First-principles data

When monoclinic Fe2CoBr8 (C2/m) is calculated with r²SCAN+U+rVV10, the mean Bader basin volume (Co) is 11.6 Å³, the mean Bader basin volume (Fe) is 12.3 Å³ and the mean Bader basin volume (Br) is 36.1 Å³. We ran r2SCAN meta-GGA on orthorhombic Pt2IrRh (Pmm2) and found that its mean Bader basin volume (Rh) is 13.2 Å³, its mean Bader basin volume (Ir) is 14.8 Å³ and its mean Bader basin volume (Pt) is 15.2 Å³. We ran r2SCAN meta-GGA on monoclinic Ga4Mn3 (C2/m) and found that its mean Bader basin volume (Mn) is 12.9 Å³ and its mean Bader basin volume (Ga) is 16.9 Å³. We ran r2SCAN meta-GGA on cubic Mg4ScLa (F-43m) and found that its mean Bader basin volume (La) is 30.8 Å³, its mean Bader basin volume (Sc) is 20.6 Å³ and its mean Bader basin volume (Mg) is 20.7 Å³.